First-principles data

* CoPt3Ni2 [Cmmm, no. 65]: DFT (PBEsol) a 3.775 Å, b-axis lattice constant 11.36 Å, c 7.213 Å, theoretical density 16.36 g/cm^3, average nearest-neighbor distance 2.592 Å, separation of the closest pair of atoms 2.576 Å